Computed values

At the HSE06 level, Mg3Zn2S3Se2 [Cm] shows a calculated energy band gap of 3.4 eV.
At the HSE06 level, RbCdBiF6 [P312, #149] shows a calculated energy band gap of 6.0 eV.